Calculated properties

Q: What does r2SCAN give for Cl at a Si site of the coincidence interface joining the (110) face of tetragonal MoSi2 to the (110) face of bcc Ta (one solute atom per 1.06 nm², matched at 3:7 surface cells, rotated by 24.7°, Ta strained by 1.4% and -3.1%) (remark: not checked against measurements; an idealized interface, with no sites tried inside the Ta; the conductor would break within itself first)?
A: The FS segregation energy from bulk MoSi2 substitution to the Ta fracture surface (negative = bound) is -6.18 eV.